Simulation summary

When Rh(C2H5)F2* dissociation to Rh(C2H5)F* + F* on the RhAl(110) surface exposing both Al and Rh is calculated with r2SCAN+rVV10//rev-vdW-DF2 (remark: this method puts whole depositions too far uphill), the reaction energy at infinite separation of the adsorbed species is 0.03 eV.
When the reaction Ru(chd)* → Ru(cyclo[CH2CHCHCHCHCH])* + H* on Ru(10-15) (chd: 1,3-cyclohexadiene) is calculated with r2SCAN+rVV10//rev-vdW-DF2 (remark: this method puts whole depositions too far uphill), the reaction energy at infinite separation of the adsorbed species is -0.45 eV.
When AlH(CH3)Cl* dissociation to Al(CH3)Cl* + H* on the NiAl(110) surface exposing both Al and Ni is calculated with optB88-vdW//rev-vdW-DF2 (remark: this method puts whole depositions too far uphill), the reaction energy at infinite separation of the adsorbed species is -0.06 eV.
When the reaction N-H* + Ru(tmm)(CO)3 → N-Ru(CO)3(tmm·H)* (Ru(tmm)(CO)3 = tricarbonyl(trimethylenemethane)ruthenium) on amorphous Si2N2O with 1.7 NH2, 3.4 OH and 3.4 NH per nm² (1.18 nm² cell) is calculated with HSE06-D3(BJ)//r2SCAN+rVV10 (remark: not checked against measurements; its edge-sharing tetrahedra may be unusually reactive; one patch of a glass that a learned potential made; the slab has a lower form), the reaction energy with the products still adsorbed, referenced to the separated reactants is 0.19 eV.
When the reaction CH3NHC* → CH3NC* + H* on Al/Co-terminated CoAl(110) is calculated with r2SCAN+rVV10//rev-vdW-DF2 (remark: not checked against measurements; the slab's lower magnetic state isn't used), the reaction energy at infinite separation of the adsorbed species is -0.21 eV.
We ran rev-vdW-DF2 on *CH3CNC + *O → *CH2CNC + *OH on Rh(111) (remark: not checked against measurements) and found that its reaction energy at infinite separation of the adsorbed species is 0.24 eV.
We ran optB88-vdW//r2SCAN+rVV10 on the reaction Ru(C6H6)(chd) → Ru(chd)* + C6H6* (Ru(C6H6)(chd) = (benzene)(1,3-cyclohexadiene)ruthenium) at a full inhibitor layer of acetic acid (bound by AcOH → C2H3O2* + ½ H2; 5.6 per nm²), less one molecule per cell, on bare TiN(100) (1.78 nm² cell) (remark: not checked against measurements; its electronic state is in doubt) and found that its reaction energy with the products still adsorbed, referenced to the separated reactants is -1.09 eV.
When the reaction Si-H* + SiH4 → Si-SiH3* + H2 on Si0.5Ge0.5(100)(2×1) at 1 ML H coverage (one H on each dimer atom) (1.22 nm² cell) is calculated with optB88-vdW//r2SCAN+rVV10 (remark: not checked against measurements; one random arrangement of the alloy; other bonds change too), the reaction energy with the products still adsorbed, referenced to the separated reactants is -0.27 eV, the ΔE_rxn (separated reactants → separated products) is -0.23 eV and the gaseous product desorption energy is 0.05 eV.
When the ligand transfer F* + SiCl2(CH3)2 → Cl* + SiFCl(CH3)2, which hands Cl to a top Zr atom (originally bonded to 5 F and 3 O) on surface-fluorinated monoclinic ZrO2(-111) (F coverage: 18.0 atoms/nm²) (1.33 nm² cell) is calculated with HSE06-D3(BJ)//r2SCAN+rVV10 (remark: not checked against measurements; the product has a lower form; the starting site has a lower form; the surface is metastable, as it has a lower form), the ΔE_rxn (separated reactants → separated products) is 0.68 eV and the energy change on desorption of the gaseous product is 1.26 eV.
We ran rev-vdW-DF2 on CH2C(a) → CH2(a) + C(a), HfN(100), Hf/N termination (remark: not checked against measurements; the program warned about an electronic state) and found that its reaction energy at infinite separation of the adsorbed species is 0.68 eV.
We ran rev-vdW-DF2 on the reaction P2* → 2 P* on Ni-terminated δ-Ni2Si(100) (axes b < a < c) (remark: not checked against measurements; the surface itself rearranges) and found that its reaction energy at infinite separation of the adsorbed species is -0.56 eV.
When the reaction La-O + HF → La-F + H-O of one molecule with one La-O bond in amorphous LaAlO3 (at one 2.22 Å bond picked for a low product, with the attacked La bonded to 6 O, and the leaving O to 3 La at angles of 118° and 127° to the bond) is calculated with PBE0-D3(BJ) on r2SCAN+rVV10 geometries (remark: the same calculation in r2SCAN+rVV10 missed its lab check on reaction energies; a learned potential made the glass; other bonds change too; the search is unsure in glasses with a metal; the molecule falls apart with no barrier; the attacked bond doesn't fully break), the ΔE_r with respect to the isolated gas molecule and the empty glass host (exothermic if < 0) is -2.56 eV.
When the reaction Mo(PhEt)2 → C16H19Mo* + H* (by C-H scission; Mo(PhEt)2 = bis(ethylbenzene)molybdenum) at a full inhibitor layer of trimethoxy(propyl)silane (bound by Si(nPr)(OMe)3 → SiC5H13O2* + CH2O* + ½ H2; 2.0 per nm²), less one molecule per cell, on bare tungsten(110) (1.48 nm² cell) is calculated with rev-vdW-DF2//r2SCAN+rVV10 (remark: not checked against measurements; the reference layer relaxed to a lower form), the reaction energy with the products still adsorbed, referenced to the separated reactants is -1.79 eV.
When the reaction O-H* + MoOCl4 → O-MoCl4(OH)* on amorphous MoO3 with 4.1 OH per nm² (a model of molybdenum's native oxide) (1.46 nm² cell) is calculated with ωB97M-V//r2SCAN+rVV10 (remark: not checked against measurements; one patch of a glass that a learned potential made), the reaction energy with the products still adsorbed, referenced to the separated reactants is 0.20 eV.
We ran RPBE//rev-vdW-DF2 on *SiH2Cl2 → *SiH2Cl + *Cl on CoSi2(111) (Si-terminated) (remark: not checked against measurements) and found that its reaction energy at infinite separation of the adsorbed species is -0.40 eV.
When SiCl2N(CH3)2(ads) → N(CH3)2(ads) + SiCl2(ads) on mixed-terminated (Ni/Si) NiSi(111) is calculated with optB88-vdW//rev-vdW-DF2 (remark: not checked against measurements), the reaction energy at infinite separation of the adsorbed species is 0.04 eV.
We ran PBE0-D3(BJ) on r2SCAN+rVV10 geometries on the reaction Si-O + NH3 → Si-NH2 + H-O of one molecule with one Si-O bond in SiO2 (amorphous) (at one 1.63 Å bond picked for a low transition state, with the attacked Si bonded to 4 O, and the leaving O to 2 Si at an angle of 143° to the bond) (remark: the same calculation in r2SCAN+rVV10 missed its lab check on reaction energies; a learned potential made the glass) and found that its ΔE_r with respect to the isolated gas molecule and the empty glass host (exothermic if < 0) is -0.42 eV.
We ran rev-vdW-DF2 on the reaction Mo(OH)Cl4* + H* → MoCl4* + H2O* on Mo(111) (remark: this method puts whole depositions too far uphill) and found that its reaction energy at infinite separation of the adsorbed species is 1.21 eV.
We ran r2SCAN+rVV10//rev-vdW-DF2 on the dissociation of Al(acac)* into Al* and acac* on Cu(111) (acac: acetylacetonate) (remark: this method puts whole depositions too far uphill) and found that its reaction energy at infinite separation of the adsorbed species is 2.19 eV.
When the surface reaction NH_ads + O_ads → OH_ads + N_ads on Ir(111) is calculated with optB88-vdW//rev-vdW-DF2 (remark: not checked against measurements), the reaction energy at infinite separation of the adsorbed species is 0.49 eV.
We ran RPBE//rev-vdW-DF2 on the surface reaction SiBrI2(a) → SiI2(a) + Br(a) on the Si termination of hexagonal MoSi2(10-11) (remark: not checked against measurements; the surface itself rearranges) and found that its reaction energy at infinite separation of the adsorbed species is -0.71 eV.
We ran optB88-vdW//rev-vdW-DF2 on the decomposition HCO* → CH* + O* over Si-terminated IrSi(011), indexed with b < a < c (remark: not checked against measurements) and found that its reaction energy at infinite separation of the adsorbed species is 0.99 eV.
We ran r2SCAN+rVV10 on the etch step (*Ge)2SiCl2 → the surface without it + SiCl2(g) (SiCl2 leaving; once the site has reacted with 1 Cl2; Ge in place of three of the site's Si neighbours) on Si(100)(2×1)-Cl, one Cl atop each dimer atom (1.18 nm² cell) (remark: not checked against measurements; includes the strain of a crowded layer) and found that its surface reaction energy before product desorption is 1.07 eV.
When the reaction CoH(PF3)3* → Co(PF3)3* + H* on Co/Si-terminated CoSi(100) is calculated with optB88-vdW//rev-vdW-DF2 (remark: this method puts whole depositions too far uphill), the reaction energy at infinite separation of the adsorbed species is 0.04 eV.